| Compound | Space group | Case | Functional | Lower local-mode energy ħω_⊥ of nitrogen transverse to the path (frozen host) [meV] | Upper local-mode energy ħω_⊥ of nitrogen transverse to the path (frozen host) [meV] |
|---|---|---|---|---|---|
| Ti2AlC | P63/mmc | N migration by the interstitial mechanism, at the highest saddle for diffusion in three dimensions, N next to 1 C, host C displaced off the lattice sites | DFT-r2SCAN | 60 | 63 |